## Ti2NbIn (P4/mmm), neutral In-on-Nb antisite, 32-atom cell
r2SCAN results
DOS near EF (about ±0.4 eV): 0.936 states/eV per atom

## Co3Ni5Cu2 intermetallic (P3m1, #156), Fe_Co center (site 3 of 3), dopant: Fe, 16.7%
OFR2 results
DOS near EF (about ±0.4 eV): 1.025 states/eV per atom
DOS spin polarization near EF: -66.84 %
total magnetic moment per cell: 18.08 Bohr magnetons
maximum local spin moment: 2.543 Bohr magnetons

## Y2SiS (I4_1/amd, #141), Cl_S center, dopant: Cl, 25%
PBEsol results
DOS near EF (about ±0.4 eV): 0.216 states/eV per atom

## Ti5Hf2C2N5 (P-1), neutral N vacancy (next to 3 Hf and 3 Ti), 28-atom cell
PBEsol results
DOS near EF (about ±0.4 eV): 0.338 states/eV per atom

## Zr3AlC2 MAX phase (P6_3/mmc, #194)
r2SCAN+D3(BJ)+SOC results
DOS near EF (about ±0.4 eV): 0.270 states/eV per atom

## Mn3FeIr12 intermetallic (Im-3m, #229)
PBEsol results
DOS near EF (about ±0.4 eV): 1.078 states/eV per atom
DOS spin polarization near EF: 23.94 %
maximum local spin moment: 2.475 Bohr magnetons
spin-orbit-induced magnetic anisotropy energy (positive for an easy axis): 0.000 meV/atom
magnetocrystalline anisotropy energy per unit volume (positive values favor an easy axis): 0.000 MJ/m³
orbital magnetic moment of the most magnetic element: 0.128 Bohr magnetons

## Ti5C3P2 (R-3m, #166), P_C[0] center (site 2 of 2), 40 atoms/cell
PBEsol results
DOS near EF (about ±0.4 eV): 0.431 states/eV per atom

## Ta2NbSi2 (P4/mbm), Sc substituting for Nb, 1 in 6
r2SCAN results
DOS near EF (about ±0.4 eV): 0.473 states/eV per atom